1. (11-20) Fe1 Mn1 S1 Se1 surface (space group R3m, rhombohedral), 3.5 Å thick layer: DFT-PBEsol surface energy per unit area 0.44 J m⁻²
2. Ge2 Sb2 Se5 (space group P-3m1, trigonal): DFT (r2SCAN) (remark: doubtful: it includes the strain energy of another functional's geometry) ΔE_f -0.20 eV atom⁻¹
3. MnS (space group R-3m), neutral S vacancy, 28-atom cell: hybrid DFT (HSE06) calculated largest spacing between adjacent energy levels near the Fermi level 2.081 eV, calculated HOMO-LUMO energy gap ΔE_HL 2.081 eV, net magnetic moment of the simulation cell (spin only) 0.000 μB, maximum local spin moment 4.401 μB
4. C1 N3 Zr4 (space group Pm-3m, cubic): AM05 volume 12.1 Å^3/atom
5. (111) Ag3 Pt1 surface (space group Pm-3m, cubic), 4.6 Å thick layer: DFT-PBEsol (remark: doubtful) electronic density of states near the Fermi level (within about 0.2 eV) 0.364 states/eV per atom
6. zircon-type BTaO4: DFT-PBE ΔE_f -2.73 eV atom⁻¹
7. Cu7 Ir1 (space group P4/mmm, tetragonal), neutral Ir vacancy, calculated in a cell of 32 atoms: DFT-PBEsol average displacement of first-nearest-neighbor atoms away from the defect site -0.043 Å, max. displacement of host atoms 0.046 Å
8. As1 Ba4 Bi1 O12 Sb2 (space group I4/mmm, tetragonal): DFT-PBEsol ρ_calc 7.152 g/cm3, average nearest-neighbor distance ⟨d_NN⟩ 2.184 Å, a-axis lattice constant 5.904 Å, cell length c 16.90 Å, average distance d_avg from Bi to the 6 nearest atoms 2.281 Å, average distance d_avg from As to the 6 nearest atoms 1.894 Å
9. GaAlNP (space group Pmc21): HSE06@PBE calculated energy band gap 1.58 eV
10. Ag1 Br2 Cl4 Cs2 In1 (space group I4/mmm, tetragonal): DFT (LDA) (remark: doubtful: the gap is so narrow that the bands may be inverted) conduction-band effective mass 0.22 m₀
11. Sn12Si7Ge (space group Pm): optB88-vdW (remark: doubtful: it includes the strain energy of another functional's geometry) ΔE_f 0.14 eV atom⁻¹
12. Ti2PtNiSi2 (space group Pmn21), (100) surface, 7.4 Å film: DFT (r2SCAN) electronic density of states near the Fermi level (within about 0.2 eV) 0.729 states/eV per atom